DFT results

CHCHCC(ads) → C2H2(ads) + C2(ads) on Mo(110); harmonic transition-state theory on r2SCAN+rVV10//rev-vdW-DF2 (remark: the same calculation in rev-vdW-DF2 missed its lab check on barriers); log10(k_f/s⁻¹) at 200 °C: 10.7; log10(k_f/s⁻¹) at 300 °C: 11.1; log10(k_f/s⁻¹) at 400 °C: 11.4; log10 k_b (s⁻¹ per site, unit coverages) at 300 °C: -0.1
the reaction SiH3OC(CH3)(CHC(CH3)(O))* → acac* + SiH3* on Co(0001), acac: acetylacetonate; harmonic transition-state theory on optB88-vdW//rev-vdW-DF2 (remark: the same calculation in rev-vdW-DF2 missed its lab check on barriers; a lower, chelated state may have been missed; the path may rise further; it probably has a faster way to split; only an estimate, as no saddle converged; further bonds break past the saddle); log10(k_f/s⁻¹) at 200 °C: 10.7; log10(k_f/s⁻¹) at 300 °C: 10.9; log10(k_f/s⁻¹) at 400 °C: 11.1
reaction ZrCl3* → ZrCl2* + Cl* on Si-terminated ZrSi2(021) (axes c < a < b); harmonic transition-state theory on RPBE//rev-vdW-DF2; log10(k_f/s⁻¹) at 200 °C: 2.7; log10(k_f/s⁻¹) at 300 °C: 4.5; log10(k_f/s⁻¹) at 400 °C: 5.7; log10 k_b (s⁻¹ per site, unit coverages) at 300 °C: 4.3
the reaction Ru(CO)4* → Ru(CO)3* + CO* on Al-terminated RuAl(100) precovered with 3.7 C2H5 per nm², 1.07 nm² cell; harmonic transition-state theory on r2SCAN+rVV10//rev-vdW-DF2 (remark: the same calculation in rev-vdW-DF2 missed its lab check on clean surfaces' barriers; it may split as it lands; the layer rearranges into a higher form than its reference, and a lower one may exist; may be too fast, as any rise to the separated fragments isn't counted); log10(k_f/s⁻¹) at 200 °C: 11.7; log10(k_f/s⁻¹) at 300 °C: 11.8; log10(k_f/s⁻¹) at 400 °C: 11.9